Simulation summary

Within r2SCAN with HSE06 band edges, Sr₂(NO₃)(OH)₃ (P6̄2m) (remark: only lower bounds) is found to have a p-type pinning level above the valence band edge of 2.43 eV.

SrSnO3 (Cmcm) was studied in r2SCAN with HSE06 band edges, where its p-type pinning level above the valence band edge equals 1.07 eV and its n-type pinning energy below the conduction band minimum equals 0.12 eV.

Within r2SCAN with HSE06 band edges, LaZnSbO (P4/nmm) is found to have a p-type pinning level above the valence band edge of -1.03 eV and an n-type pinning energy below the conduction band minimum of 0.00 eV.

Ge₃O₄ (P4₂/mbc) was studied in r2SCAN with HSE06 band edges, where its p-type pinning level above the valence band edge equals 0.34 eV and its n-type pinning energy below the conduction band minimum equals 1.18 eV.

BaAs₂O₆ (C2/c) was studied in r2SCAN with HSE06 band edges (remark: only lower bounds), where its p-type pinning level above the valence band edge equals 1.33 eV and its n-type pinning energy below the conduction band minimum equals 0.84 eV.

BaPt₂P₃ (P2₁/c) was studied in r2SCAN with HSE06 band edges, where its p-type pinning level above the valence band edge equals -0.29 eV and its n-type pinning energy below the conduction band minimum equals -0.64 eV.

Within r2SCAN with HSE06 band edges, Ca₄PdN₂ (Cmcm) is found to have a p-type pinning level above the valence band edge of 0.55 eV and an n-type pinning energy below the conduction band minimum of -0.32 eV.

Within r2SCAN with HSE06 band edges, Bi₆SeO₁₂ (R3̄) is found to have a p-type pinning level above the valence band edge of 1.11 eV.

Ca4NiO6 (R-3c) was studied in r2SCAN with HSE06 band edges (remark: only lower bounds), where its p-type pinning level above the valence band edge equals 1.14 eV and its n-type pinning energy below the conduction band minimum equals 0.42 eV.

Within r2SCAN with HSE06 band edges, Li4GeO4 (Cmcm) (remark: only lower bounds) is found to have a p-type pinning level above the valence band edge of 0.93 eV and an n-type pinning energy below the conduction band minimum of 1.54 eV.

InSb2S4Cl (C2/m) was studied in r2SCAN+rVV10 with HSE06 band edges, where its p-type pinning level above the valence band edge equals 0.79 eV and its n-type pinning energy below the conduction band minimum equals 0.59 eV.

MgSnAsP (I2₁2₁2₁) was studied in r2SCAN+rVV10 with HSE06 band edges, where its p-type pinning level above the valence band edge equals 0.54 eV and its n-type pinning energy below the conduction band minimum equals 0.04 eV.